Compound & Space group & Method & Result & measured \\
\hline
cesium ruthenium oxide Cs3RuO5 & I4/mcm & DFT (r2SCAN) & density 4.66 g/cm³ & - \\
barium manganese fluoride BaMnF4 & Cmc21 & DFT (r2SCAN) & density 4.68 g/cm³; energy above competing phases -8 meV/atom; cohesive energy 5.01 eV/atom & density = 4.634 g/cm³ (orthorhombic, single crystal, 298 K, X-ray lattice constants) \\
YCo intermetallic & Pm-3m & DFT (r2SCAN) & density 6.30 g/cm³; energy above competing phases 26 meV/atom; cohesive energy 4.51 eV/atom; states at Fermi level 0.42 per eV per atom & - \\
monoclinic Li2ZrO3 & C2/c & r2SCAN+D4 & density 4.22 g/cm³; energy above competing phases -19 meV/atom & density = 4150 kg/m³ (298 K, theoretical density) \\
cubic perovskite BaSiO3 & - & DFT (r2SCAN) & density 6.51 g/cm³; energy above competing phases 521 meV/atom; cohesive energy 5.77 eV/atom & BaSiO3 (P212121): density = 4.4 g/cm³ (given as specific gravity) \\
NbO2F & P6/mmm & DFT (r2SCAN) & density 3.61 g/cm³; cohesive energy 6.19 eV/atom & NbO2F (Pm-3m): density = 4 g/cm³ \\
niobium manganese arsenide NbMnAs & Pnma & DFT (LDA) & density 9.03 g/cm³; states at Fermi level 0.75 per eV per atom & - \\
potassium manganese oxide KMn3O6 & Ama2 & DFT (r2SCAN) & density 3.56 g/cm³; energy above competing phases 12 meV/atom; cohesive energy 4.83 eV/atom & - \\
Sc2ZnIn intermetallic & Fm-3m & DFT (r2SCAN) & density 5.48 g/cm³; energy above competing phases 23 meV/atom; cohesive energy 3.44 eV/atom; states at Fermi level 0.76 per eV per atom & - \\
Mn2NiZnC & P4/mmm & DFT (r2SCAN) & density 6.85 g/cm³; energy above competing phases 76 meV/atom; cohesive energy 4.13 eV/atom; states at Fermi level 0.45 per eV per atom & - \\
Co2B2O5 & P-1 & DFT (PBE) & density 4.08 g/cm³; energy above competing phases 138 meV/atom; cohesive energy 5.81 eV/atom & - \\
Cs2NaYBi2 & Ibam & r2SCAN+rVV10 & density 5.12 g/cm³; energy above competing phases -44 meV/atom; cohesive energy 2.80 eV/atom & - \\